RbCl₂ (space group I4/mmm) (+3% (110) biaxial strain) was studied in DFT (PBEsol), where its E_strain equals 4.444 meV per atom and its mean in-plane stress (negative in compression) equals 0.643 GPa.
Within PET-OMat-S (machine-learned potential), tetragonal indium monotelluride (uniaxial [001] strain of +1.6%) is found to have an E_strain of 1.029 meV per atom and a σ_uniaxial (tensile > 0) of 0.605 GPa.
MgCd3Zn2Se6 (space group Cm) (-0.5% biaxial strain in the (001) plane) was studied in PET-OMat-S (machine-learned potential), where its E_strain equals 0.307 meV per atom and its mean in-plane stress (negative in compression) equals -0.355 GPa.
Within DFT (r2SCAN), AlTi₄N₃ (space group P6₃/mmc) (+1% (10-10) biaxial strain) is found to have an E_strain of 3.090 meV per atom and a mean in-plane stress (negative in compression) of 4.383 GPa.
Within MS2, Cs₂SiH₆ (space group Fm-3m) (uniaxial [001] strain of +2%) is found to have an E_strain of 0.172 meV per atom and a σ_uniaxial (tensile > 0) of 0.436 GPa.
Fe3CoMnNi (space group P4mm) (+1.6% biaxial strain in the (001) plane, other dimensions held) was studied in DFT (PBEsol) (remark: doubtful), where its E_strain equals 6.262 meV per atom.
α-Bi₂SeO₅ (space group Aem2) (+3% (010) biaxial strain) was studied in r²SCAN+D3(BJ), where its E_strain equals 7.789 meV per atom and its mean in-plane stress (negative in compression) equals 2.470 GPa.
Within PET-MAD-S 1.6 (machine-learned potential), HgIr₇ (space group Fm-3m) (-0.5% (111) biaxial strain) is found to have an E_strain of 1.301 meV per atom and a mean in-plane stress (negative in compression) of -2.860 GPa.